Computed values

[RPBE] Re segregated at the Σ5 (210)[001] symmetric tilt grain boundary in fcc Cu, one solute atom per 0.86 nm² (remark: the same calculation in r2SCAN missed its lab check): E_seg,min (from a bulk Cu substitutional site, negative if bound) = 0.00 eV